First-principles data

trigonal SrCu₂F₆ in P3̄1m, no. 162 by r²SCAN (remark: doubtful: the result may have an error that comes from the set-up or the analysis) -> lowest optical phonon at the zone centre (negative if imaginary) -1737 cm⁻¹